DFT results

Q: What does r²SCAN+rVV10 shifted to the HSE06 gap give for As1 H1 O5 Te1 [P2_1/c]?
A: The refractive index in the long-wavelength limit is 1.92, the electronic part of the relative permittivity (εel) is 3.70, the n at 589 nm is 1.97, the double refraction at long wavelengths is 0.115, the double refraction for 589 nm light is 0.131 and the Abbe no. is 30.

Q: What does r²SCAN+rVV10 shifted to the HSE06 gap give for Ba2 Se4 Zr1 [P2_1/m]?
A: The refractive index in the long-wavelength limit is 2.36, the electronic part of the relative permittivity (εel) is 5.57, the n at 589 nm is 2.53, the double refraction at long wavelengths is 0.031, the double refraction for 589 nm light is 0.040 and the Abbe no. is 9.5.

Task: estimate the r²SCAN shifted to the HSE06 gap result for Fe1 Hf1 Rb1 S3 [P-1].
Answer: refractive index in the long-wavelength limit 2.74, electronic part of the relative permittivity (εel) 7.50, n at 589 nm 2.88, double refraction at long wavelengths 0.714, double refraction for 589 nm light 0.932 and energy at which direct absorption first reaches 1 per micrometre 0.96 eV

Q: What does r²SCAN shifted to the HSE06 gap give for Cd2 O6 Pa1 Sc1 [R3]?
A: The refractive index in the long-wavelength limit is 2.07, the electronic part of the relative permittivity (εel) is 4.29, the n at 589 nm is 2.12, the double refraction at long wavelengths is 0.033, the double refraction for 589 nm light is 0.035 and the Abbe no. is 30.

Task: estimate the r²SCAN shifted to the HSE06 gap result for Ba2 Ce1 N4 Th1 [P2/m].
Answer: refractive index in the long-wavelength limit 2.82, electronic part of the relative permittivity (εel) 7.93, n at 589 nm 2.98, double refraction at long wavelengths 0.095, double refraction for 589 nm light 0.241 and energy at which direct absorption first reaches 1 per micrometre 1.29 eV

Task: estimate the r²SCAN+rVV10 shifted to the HSE06 gap result for C6H5N2Cl [P-1].
Answer: refractive index in the long-wavelength limit 1.81, electronic part of the relative permittivity (εel) 3.28, n at 589 nm 1.88, double refraction at long wavelengths 0.453, double refraction for 589 nm light 0.490 and Abbe no. 14

Task: estimate the r²SCAN shifted to the HSE06 gap result for Ca1 O6 W1 Zr1 [P-31c].
Answer: refractive index in the long-wavelength limit 2.05, electronic part of the relative permittivity (εel) 4.18, n at 589 nm 2.10, double refraction at long wavelengths 0.144, double refraction for 589 nm light 0.157 and Abbe no. 27

Q: What does r²SCAN+rVV10 shifted to the HSE06 gap give for Rb2BrF [P4/nmm]?
A: The refractive index in the long-wavelength limit is 1.55, the electronic part of the relative permittivity (εel) is 2.40, the n at 589 nm is 1.57, the double refraction at long wavelengths is 0.006, the double refraction for 589 nm light is 0.007 and the Abbe no. is 43.

Q: What does r²SCAN+U shifted to the HSE06 gap give for wolframite-type NiMoO4 [P2/c]?
A: The refractive index in the long-wavelength limit is 2.47, the electronic part of the relative permittivity (εel) is 6.08, the n at 589 nm is 2.61, the double refraction at long wavelengths is 0.184, the double refraction for 589 nm light is 0.228 and the Abbe no. is 13.

Q: What does r²SCAN+rVV10 shifted to the HSE06 gap give for Sm(NO3)3·6H2O [P-1]?
A: The refractive index in the long-wavelength limit is 1.58, the electronic part of the relative permittivity (εel) is 2.48, the n at 589 nm is 1.59, the double refraction at long wavelengths is 0.123, the double refraction for 589 nm light is 0.130 and the Abbe no. is 48.
As measured, it has a refractive index of 1.55 (at 589 nm).

Q: What does r²SCAN shifted to the HSE06 gap give for RbSr2Nb3O10 [P4/mmm]?
A: The refractive index in the long-wavelength limit is 2.02, the electronic part of the relative permittivity (εel) is 4.09, the n at 589 nm is 2.08, the double refraction at long wavelengths is 0.042, the double refraction for 589 nm light is 0.036 and the Abbe no. is 26.

Task: estimate the r²SCAN+rVV10 shifted to the HSE06 gap result for S4 Te2 W3 [P3m1].
Answer: refractive index in the long-wavelength limit 3.66, electronic part of the relative permittivity (εel) 13.4, n at 589 nm 3.80, double refraction at long wavelengths 0.904, double refraction for 589 nm light 0.660 and energy at which direct absorption first reaches 1 per micrometre 1.15 eV

Q: What does r²SCAN+rVV10 shifted to the HSE06 gap give for P2 Rb4 Se9 [C2/c]?
A: The refractive index in the long-wavelength limit is 2.24, the electronic part of the relative permittivity (εel) is 5.04, the n at 589 nm is 2.45, the double refraction at long wavelengths is 0.244, the double refraction for 589 nm light is 0.348 and the energy at which direct absorption first reaches 1 per micrometre is 2.51 eV.

Task: estimate the r²SCAN shifted to the HSE06 gap + SOC result for Bi1 F6 La1 [Amm2].
Answer: refractive index in the long-wavelength limit 1.75, electronic part of the relative permittivity (εel) 3.07, n at 589 nm 1.78, double refraction at long wavelengths 0.041, double refraction for 589 nm light 0.042 and Abbe no. 42

Q: What does r²SCAN shifted to the HSE06 gap give for molybdic oxide [P6_3]?
A: The refractive index in the long-wavelength limit is 2.44, the electronic part of the relative permittivity (εel) is 5.96, the n at 589 nm is 2.57, the double refraction at long wavelengths is 0.219, the double refraction for 589 nm light is 0.253 and the Abbe no. is 15.
In the lab, MoO3 (Pnma) shows a refractive index of 2.3 and an electronic permittivity of 5.7.

Task: estimate the r²SCAN+U shifted to the HSE06 gap result for Ag5 F12 Ni2 [C2/m].
Answer: refractive index in the long-wavelength limit 2.26, electronic part of the relative permittivity (εel) 5.09, n at 589 nm 1.79, double refraction at long wavelengths 0.627, double refraction for 589 nm light 0.827 and energy at which direct absorption first reaches 1 per micrometre 1.51 eV